Relaxed structures from a DFT study of Ca on Ga's site next to Sc on Ga's site in GaN (P63mc)

They can include metastable forms, forms that only their symmetry keeps from distorting, and reference structures, such as a clean host or a free molecule. Many lattices were held, and may come from another functional. Learned potentials proposed many of the starting structures, and made any amorphous part.

A supercell with the defect (1 Ca, 76 Ga, 78 N and 1 Sc atoms, charge +1, net moment 2 μB), relaxed in HSE06:
156
Lattice="11.1438 -2.7574 5.1846 -1.592 -8.2721 10.3692 6.3679 -5.5148 -10.3692" pbc="T T T"
N 7.958 -6.563 -8.452
Ga 6.36 -7.387 -7.779
N 6.362 -7.352 -5.828
N 9.537 -7.366 -5.828
N 12.683 -7.371 -5.837
N 4.756 -4.605 -5.803
Ga 6.386 -9.185 -5.209
Ga 4.772 -6.437 -5.182
Ga 7.953 -6.442 -5.169
Ga 11.101 -6.434 -5.182
N 6.395 -9.178 -3.257
N 9.558 -9.194 -3.232
N 12.732 -9.195 -3.232
N 15.913 -9.197 -3.224
N 4.777 -6.442 -3.227
N 7.961 -6.442 -3.22
N 11.13 -6.437 -3.233
N 3.181 -3.688 -3.228
N 6.358 -3.678 -3.223
Ga 4.783 -10.046 -2.714
Ga 7.972 -10.111 -2.601
Ga 11.143 -10.118 -2.592
Ga 14.316 -10.116 -2.587
Ga 9.547 -7.36 -2.587
Ga 12.706 -7.363 -2.579
Ga 6.373 -7.345 -2.598
Ga 15.886 -7.344 -2.569
Ga 4.775 -4.6 -2.593
Ga 7.955 -4.596 -2.609
N 4.776 -9.72 -0.754
N 6.551 -12.974 -0.659
N 7.96 -4.596 -0.65
N 7.969 -10.109 -0.648
N 11.151 -10.114 -0.639
N 14.325 -10.109 -0.64
N 9.555 -7.356 -0.636
N 12.729 -7.356 -0.634
N 3.168 -7.308 -0.645
N 6.38 -7.325 -0.642
N 4.787 -4.61 -0.64
N 11.15 -4.605 -0.642
N 3.22 -1.89 -0.65
Ca 4.688 -11.904 -0.206
Ga 8.038 -11.96 -0.014
Ga 11.172 -11.949 0.002
Ga 14.323 -11.942 -0.024
Ga 9.571 -9.191 0.003
Ga 12.735 -9.19 0.002
Ga 6.465 -9.123 0.041
Ga 4.782 -6.427 0.007
Ga 7.982 -6.418 0.001
Ga 11.145 -6.438 0.004
Ga 14.319 -6.44 0.01
Ga 3.199 -3.702 0.001
Ga 6.371 -3.681 -0.009
Ga 9.555 -3.696 -0.03
Ga 1.635 -0.982 -0.016
N 9.541 -14.708 1.949
N 8.071 -11.891 1.922
N 14.314 -11.931 1.931
N 6.369 -3.684 1.95
N 9.546 -3.71 1.925
N 4.676 -11.897 2.023
N 11.176 -11.946 1.959
N 3.161 -9.167 1.967
N 6.373 -9.199 1.967
N 9.569 -9.173 1.954
N 12.733 -9.186 1.954
N 1.581 -6.436 1.96
N 4.78 -6.449 1.956
N 7.958 -6.445 1.953
N 11.144 -6.434 1.955
N 3.197 -3.713 1.952
Sc 6.367 -12.87 2.554
Ga 9.587 -12.865 2.59
Ga 12.745 -12.868 2.584
Ga 4.75 -10.097 2.619
Ga 7.993 -10.096 2.601
Ga 11.148 -10.108 2.592
Ga 14.321 -10.093 2.582
Ga 6.369 -7.359 2.604
Ga 12.733 -7.351 2.593
Ga 3.176 -7.335 2.607
Ga 9.558 -7.348 2.596
Ga 1.592 -4.599 2.589
Ga 4.783 -4.613 2.593
Ga 7.949 -4.614 2.581
Ga 11.146 -4.603 2.582
Ga 3.189 -1.881 2.585
Ga 6.345 -1.847 2.574
N 13.981 -15.822 4.426
N 9.554 -12.871 4.55
N 12.744 -12.876 4.55
N 11.141 -10.112 4.549
N 12.732 -7.347 4.548
N 1.596 -4.6 4.539
N 4.771 -4.609 4.544
N 7.927 -4.631 4.539
N 11.137 -4.601 4.536
N 6.371 -12.871 4.632
N 1.593 -10.116 4.552
N 4.77 -10.098 4.569
N 7.962 -10.112 4.555
N 3.181 -7.353 4.551
N 6.363 -7.366 4.552
N 9.55 -7.359 4.55
Ga 12.601 -14.683 5.228
Ga 4.763 -11.948 5.19
Ga 7.962 -11.946 5.209
Ga 11.126 -11.94 5.193
Ga 14.24 -11.854 5.231
Ga 3.179 -9.189 5.195
Ga 6.367 -9.202 5.198
Ga 9.548 -9.195 5.195
Ga 12.709 -9.168 5.195
Ga 7.951 -6.47 5.195
Ga 1.597 -6.432 5.184
Ga 4.774 -6.442 5.187
Ga 11.141 -6.445 5.19
Ga 9.525 -3.796 5.219
Ga 3.184 -3.685 5.184
Ga 6.347 -3.693 5.188
N 12.693 -14.705 7.149
N 11.141 -11.948 7.143
N 3.181 -9.192 7.142
N 9.548 -9.201 7.15
N 11.127 -6.462 7.143
N 1.609 -6.429 7.13
N 4.784 -6.436 7.133
N 7.962 -6.441 7.146
N 7.966 -11.946 7.161
N 6.371 -9.199 7.151
Ga 9.551 -12.875 7.779
Ga 12.724 -12.866 7.795
Ga 1.601 -10.127 7.776
Ga 4.771 -10.116 7.775
Ga 7.961 -10.113 7.792
Ga 11.137 -10.112 7.789
Ga 0.073 -7.396 7.793
Ga 3.201 -7.358 7.775
Ga 6.366 -7.358 7.772
Ga 9.545 -7.371 7.788
N 4.78 -10.12 9.727
N 3.248 -7.364 9.72
N 6.382 -7.354 9.721
N 7.968 -10.11 9.76
N 11.141 -10.113 9.752
N 9.557 -7.363 9.756
Ga 6.355 -9.187 10.342
Ga 11.145 -11.96 10.37
Ga 3.189 -9.198 10.358
Ga 9.561 -9.198 10.39
N 11.146 -11.968 12.315
N 6.339 -9.183 12.299
N 9.55 -9.195 12.425
Ga 7.899 -10.151 12.835
